At the LAK with a full core hole on r2SCAN geometries level, an O atom (neighbours In at 2.05 Å (which has 5 O), Zn at 2.09 Å (5 O), In at 2.11 Å (5 O), In at 2.45 Å (6 O)) in amorphous InGaZnO4 (cooled at 270 K/ps) (defect-free, quenched sample 6, 1 eV broadening, energy scale calibrated to ZnO's measured peak) (remark: such values missed their lab check; a learned potential made the glass) shows an O K-edge XANES onset energy at σ = 0.25 Mb of 531.49 eV, an absorption-weighted mean photon energy ⟨E⟩ at the O K edge from 528 to 548 eV of 538.29 eV, an O K-edge XAS peak position (1st of 3 peaks) of 532.8 eV, an energy of the 2nd of 3 maxima in the oxygen K-edge X-ray absorption spectrum of 534.8 eV and an O K-edge XANES peak position (peak 3 of 3) of 539.7 eV.

At the r2SCAN with a full core hole level, an O atom (of a hydroxyl; neighbours Ga at 2.04 Å (which has 5 O), Zn at 2.08 Å (4 O); H at 0.979 Å; 0.98 Å from the defect) at interstitial H (charge +1; as a hydroxyl; nearest metals Ga at 2.4 Å, Zn at 2.5 Å, Zn at 2.6 Å, Zn at 2.8 Å and Ga at 2.9 Å) in amorphous gallium zinc oxide with an atomic Ga:Zn ratio of 1:2 (spectral broadening 1 eV, measured ZnO peak used as the energy calibration standard) (remark: such values missed their lab check; a learned potential made the glass; includes a lasting rearrangement of the glass) shows an O K-edge XANES onset energy at σ = 0.25 Mb of 533.49 eV, an absorption-weighted mean photon energy ⟨E⟩ at the O K edge from 528 to 548 eV of 539.14 eV, an O K-edge XAS peak position (1st of 2 peaks) of 535.3 eV and an energy of the 2nd of 2 maxima in the oxygen K-edge X-ray absorption spectrum of 537.4 eV.

According to r2SCAN with half a core hole, an O atom (of a hydroxyl; neighbours Ga at 1.85 Å (which has 4 O), Ga at 1.87 Å (4 O); H at 1.053 Å; 1.05 Å from the defect) at interstitial H (charge +1; as a hydroxyl; nearest metals Ga at 2.2 Å, Ga at 2.4 Å, Ga at 2.6 Å, Ga at 3.1 Å and Zn at 3.3 Å) in amorphous gallium zinc oxide with an atomic Ga:Zn ratio of 2:1 (spectral broadening 1 eV, measured ZnO peak used as the energy calibration standard) (remark: such values missed their lab check; a learned potential made the glass) has an O K-edge XANES onset energy at σ = 0.25 Mb of 534.05 eV, an absorption-weighted mean photon energy ⟨E⟩ at the O K edge from 528 to 548 eV of 540.72 eV, an O K-edge XAS peak position (1st of 3 peaks) of 538.1 eV, an energy of the 2nd of 3 maxima in the oxygen K-edge X-ray absorption spectrum of 540.3 eV and an O K-edge XANES peak position (peak 3 of 3) of 542.0 eV.

According to r2SCAN with half a core hole, the O atom (of those within 4 Å) whose 1s level changes most at an O vacancy (charge +2) in amorphous 1:4:1 indium-gallium-zinc oxide (remark: such values missed their lab check; a learned potential made the glass; most sites include a lasting rearrangement of the glass) has a mean O K-edge absorption onset over 34 sites (cross-section threshold 0.25 Mb, 1 eV broadening, calibrated to the measured ZnO peak) of 532.26 eV, an onset energy E_onset of the O K absorption edge at 0.25 Mb (smallest of 34 site values, 1 eV broadening, calibrated against the measured ZnO peak) of 531.34 eV, an upper end of the range of oxygen K-edge onsets across 34 sites (defined at 0.25 Mb, 1 eV spectral broadening, energy axis calibrated with the measured ZnO peak) of 533.45 eV, a standard deviation (1σ) of the O K-edge absorption onset over 34 sites of 0.59 eV, a mean O K-edge absorption threshold energy over the 4 sites coordinated to 2 Ga and 1 Zn (defined at 0.25 Mb, 1 eV broadening, energy axis calibrated on the measured ZnO peak) of 532.29 eV and an onset energy E_onset of the O K absorption edge at 0.25 Mb (average of the 11 sites with a first coordination shell of 3 Ga, 1 eV broadening, calibrated against the measured ZnO peak) of 532.67 eV.

According to LAK with a full core hole on r2SCAN geometries, an O atom (neighbours Ga at 1.86 Å (which has 4 O), Ga at 1.87 Å (4 O), In at 2.20 Å (6 O)) in amorphous 2:3:1 indium-gallium-zinc oxide (defect-free quenched configuration #6, spectral broadening 1 eV, measured ZnO peak used as the energy calibration standard) (remark: such values missed their lab check; a learned potential made the glass) has an O K-edge XANES onset energy at σ = 0.25 Mb of 532.52 eV, an absorption-weighted mean photon energy ⟨E⟩ at the O K edge from 528 to 548 eV of 538.15 eV and an oxygen K-shell absorption peak energy E_p (only peak) of 535.3 eV.

According to r2SCAN with half a core hole, an O atom (of a hydroxyl; neighbours Ga at 1.96 Å (which has 5 O), Zn at 2.00 Å (4 O); H at 0.976 Å; 0.98 Å from the defect) at interstitial H (charge +1; as a hydroxyl; nearest metals Ga at 2.4 Å, Zn at 2.6 Å, Zn at 2.6 Å, Ga at 2.8 Å and Zn at 3.1 Å) in amorphous In-Ga-Zn oxide (In:Ga:Zn = 1:3:6) (1 eV broadening, energy scale calibrated to ZnO's measured peak) (remark: such values missed their lab check; a learned potential made the glass) has an O K-edge XANES onset energy at σ = 0.25 Mb of 533.66 eV, an absorption-weighted mean photon energy ⟨E⟩ at the O K edge from 528 to 548 eV of 540.16 eV, an O K-edge XAS peak position (1st of 3 peaks) of 535.8 eV, an energy of the 2nd of 3 maxima in the oxygen K-edge X-ray absorption spectrum of 539.3 eV and an O K-edge XANES peak position (peak 3 of 3) of 542.2 eV.